Calculated properties

InGaZnO<sub>4</sub> quenched into the amorphous state at 3 K ps⁻¹, O atom (of a hydroxyl; neighbours Zn at 2.10 Å (which has 4 O), In at 2.17 Å (5 O), In at 2.65 Å (6 O); H at 0.974 Å; 0.97 Å from the defect) at interstitial H (charge +1; as a hydroxyl; nearest metals Ga at 2.4 Å, Zn at 2.5 Å, In at 2.6 Å, In at 3.1 Å and Zn at 3.1 Å), 1 eV line broadening, absolute energy scale set by the measured peak of ZnO by LAK with a full core hole on r2SCAN geometries (remark: not checked against measurements; a learned potential made the glass) → oxygen K-edge photoabsorption cross section at peak 1 of 3 1.23 Mb, maximum cross-section σ<sub>max</sub> of O K-edge absorption peak 2 of 3 0.97 Mb, O K-edge absorption cross section at the 3rd of 3 peaks 0.41 Mb